Calculated properties

* In2Ga4PSb5 in No. 156: TPSSh theoretical energy band gap 0.22 eV
* Ca2AgAu5Ga4 in Immm: HSE theoretical energy band gap 0.00 eV
* TlCs2PO4 in No. 44: HSE theoretical energy band gap 4.96 eV
* Al7Cu in No. 65: HSE theoretical energy band gap 0.00 eV
* KCN in Pnma: GGA-PBEsol theoretical energy band gap 5.49 eV
* double perovskite Ba2YSbO6 in Fm-3m: HSE theoretical energy band gap 5.83 eV
* In2Si2O7 in P21/c: LDA theoretical energy band gap 2.86 eV
* Ga3NPSb in No. 156, pressurized to 4 GPa: mBEEF theoretical energy band gap 0.00 eV
* AlGaN2 in No. 115: M05 theoretical energy band gap 5.09 eV
* Cd2BeO3 in No. 44: HSE theoretical energy band gap 1.91 eV
* TiZn2O4 in No. 74, lattice parameters set to Zn2HfO4 values: HSE theoretical energy band gap 3.35 eV; vs experiment: unstrained TiZn2O4 (cubic inverse spinel, Fd-3m): optical gap = 3.44 eV (direct Tauc plot, phase assigned within multiphase powder, diffuse reflectance Tauc plot)
* Cr2Ta2C3 in C2/m: r2SCAN+rVV10 theoretical energy band gap 0.00 eV
* β-cristobalite SiO2 in No. 122, +2% uniaxial deformation along [100]: GGA-PBEsol theoretical energy band gap 5.71 eV; vs experiment: unstrained SiO2 (amorphous, fused silica): band gap = 9.0 eV (298 K)
* Mn3BiI3 in Pm: GGA-PBEsol (remark: not the ground state) theoretical energy band gap 0.00 eV
* Ta3N2 in No. 167: r²SCAN theoretical energy band gap 0.00 eV
* V2CdO6 in No. 38: B3LYP theoretical energy band gap 3.67 eV
* SnGa2ZnSr in No. 44: HSE theoretical energy band gap 0.00 eV
* AgMn2AlO4 in I-42m: HSE (remark: not the ground state) theoretical energy band gap 1.43 eV
* Ba4N2FBr in R-3m: HSE theoretical energy band gap 1.95 eV
* Co2BaF6 in No. 162, +1.6% uniaxial deformation along [11-20]: HSE theoretical energy band gap 5.07 eV
* Sr3Zn in P4/mmm: HSE theoretical energy band gap 0.00 eV
* YLi2RbCl6 in No. 148: r²SCAN theoretical energy band gap 5.81 eV
* GaAl4As2Bi3 in No. 119: HSE theoretical energy band gap 0.64 eV
* MoW3Se2Te6 in No. 156, uniaxial [1-100] strain of +2.4%, laterally clamped: HSE theoretical energy band gap 0.46 eV
* PbGeSnSSe2 in Amm2: B1WC theoretical energy band gap 0.50 eV
* Zn2CuAg in No. 139: r2SCAN-L theoretical energy band gap 0.00 eV
* CuLa2C in No. 71, lattice parameters set to La2RuC values: HSE theoretical energy band gap 0.00 eV
* Zn5S2SeTe2 in R3m, +1% uniaxial strain along [1-100]: LDA (remark: doubtful: the gap is so narrow that the bands may be crossed or inverted) theoretical energy band gap 0.11 eV
* TaCu in Cmcm, on the lattice of TaIr: GGA-PBEsol theoretical energy band gap 0.00 eV
* NaCl-type SrO: PBEsol+D3(BJ) theoretical energy band gap 3.23 eV; vs experiment: band gap = 5.8 eV
* Sn2Rh3Y in No. 183: HSE theoretical energy band gap 0.00 eV
* Ga2AgLiS4 in No. 121: GGA-PBEsol theoretical energy band gap 1.43 eV